PBE+D3(BJ) run on monoclinic IrCuAs2I2 (P21/c) finished: shortest Ir nearest-neighbour distance = 2.567 Å, longest Ir–neighbour distance in the first coordination sphere = 2.601 Å
PBEsol run on monoclinic Ir7Ni (C2/m) finished: shortest Ir nearest-neighbour distance = 2.661 Å, longest Ir–neighbour distance in the first coordination sphere = 2.715 Å